{"formula": "bare Ge(100)-p(2×2), buckled-dimer reconstruction", "case": "reaction SiCl4 → SiCl3* + Cl* (dissociative adsorption), 1.28 nm² surface cell", "xc": "HSE06-D3(BJ)//r2SCAN+rVV10", "remark": "r2SCAN+rVV10 missed its lab check on barriers", "activation barrier (from the adsorbed state) [eV]": 0.44, "transition-state energy (relative to the separated reactants) [eV]": -0.20, "reverse barrier [eV]": 1.57, "overall barrier (largest rise from any state to a later one) [eV]": 0.44}